Simulation summary

A (10$\bar{1}$7) slab of PtFeMg$_2$O$_6$ (No. 146) was studied in r²SCAN, where its surface formation energy equals 1.2 J m-2. Within r²SCAN+rVV10, a (0001) slab of InGeSe$_3$ (No. 162) is found to have a surface formation energy of 0.1 J m-2.